First-principles data

Calculations on the (11-20) GaAlF6 surface (R32) with DFT-r2SCAN yield an E_surf of 1.0 J/m^2.
Calculations on the (0001) TbFe6Ge4 surface (R-3m) with DFT-r2SCAN yield an E_surf of 1.4 J/m^2.